DFT results

With transition-state theory on rev-vdW-DF2//r2SCAN+rVV10, we obtain for the reaction C2H5O* → C2H4O + H* at a full inhibitor layer of ethanol (bound by EtOH → C2H5O* + ½ H2; 5.7 per nm²) on clean Ru(0001) (1.57 nm² cell) (remark: r2SCAN+rVV10 missed its lab check on layers' densities and losses; the loss may only thin the layer) a log10 of the net rate per site in s⁻¹, ignoring competing reactions (150 °C) of 5.7, a log10 of the net rate per site in s⁻¹, ignoring competing reactions (250 °C) of 8.0, a log10 of the net rate per site in s⁻¹, ignoring competing reactions (350 °C) of 9.2 and a log10 of the net rate per site in s⁻¹, ignoring competing reactions (450 °C) of 9.9. With r2SCAN+rVV10//rev-vdW-DF2, we obtain for the reaction Ti(CH3NCH2)(N(CH3)2)Cl2* → Ti(N(CH3)2)Cl2* + CH3NCH2* on N/Ti-terminated TiN(100) (remark: this method puts whole depositions too far uphill) a reaction energy (each species adsorbed separately) of 1.33 eV. With HSE06 on r2SCAN geometries, we obtain for an O atom (bonded to 3 Ga; 2.98 Å from the defect) at an O vacancy (charge 0; the missing O was bonded to 1 In and 2 Ga; nearest metals In at 1.1 Å, Ga at 1.5 Å, Ga at 3.2 Å, Ga at 3.3 Å and Ga at 3.4 Å) in amorphous mixed oxide of indium, gallium and zinc in the atomic proportions 1:4:1 (remark: such values missed their lab check; a learned potential made the glass; includes a lasting rearrangement of the glass) a quadrupole coupling C_Q of ¹⁷O of 6.87 MHz. Calculations on the gas-phase reaction Mo(cyclo[CH2CHCHCHCHCHCH])(CO)2 + Si(NH2)4 → MoH(cyclo[CH2CHCHCHCHCHCH])(NHSi(NH2)3)(CO)2 (second reactant: a molecular model of an amino group; surface modeled: silicon nitride) with PBE0-D3(BJ)//ωB97X-D3(BJ) (remark: not checked against measurements) yield a reaction enthalpy at 298 K of -22.7 kJ/mol. Calculations on the gas-phase reaction MnCp2 + H2O → MnCp(OH) + CpH with r2SCAN-D4//PBE0-D3(BJ) (remark: not checked against measurements; the saddle lies below the separated products; a ground state's spin is unsure; the barrier from the reactants' complex may be much higher) yield an activation enthalpy at 298 K (one step, from separated reactants) of 11.8 kJ/mol. With r2SCAN+rVV10, we obtain for the reaction Hacac → acac* + H* (by O-H scission; Hacac = acetylacetone (enol)) on bare Pt(111) (1.07 nm² cell) (remark: not checked against measurements; its electronic state is in doubt) a reaction energy (from the separated reactants to the adsorbed products) of -1.00 eV. With HSE06, we obtain for the point defect Oᵢ in α-quartz SiO₂ (P3₂21, No. 154) (charge +1, spin 1/2, about C1 symmetry, nucleus: O with 2 Si at 1.58 to 1.64 Å, 3.59 Å from the atom with the most spin) an isotropic ¹⁷O hyperfine coupling a of -0.78 MHz, an axial ¹⁷O hyperfine coupling b (A∥ = a + 2b) of -4.19 MHz, a quadrupole coupling eQVzz/h of ¹⁷O of -5.28 MHz, a field-gradient asymmetry η of 0.26, a net spin on the atom (in its Voronoi cell) of 0.020 electrons and a net p spin on the atom (in its PAW sphere) of 0.018 electrons. Calculations on a Zn atom (bonded to 4 O; 2.20 Å from the defect) at an O vacancy (charge 0; the missing O was bonded to 3 In and 1 Zn; nearest metals In at 1.3 Å, In at 2.1 Å, Zn at 2.2 Å, In at 2.9 Å and Ga at 3.0 Å) in InGaZnO₄ in the amorphous phase with r2SCAN (remark: such values missed their lab check; a learned potential made the glass) yield a quadrupole coupling C_Q of ⁶⁷Zn of -18.0 MHz and a field-gradient asymmetry η of 0.22.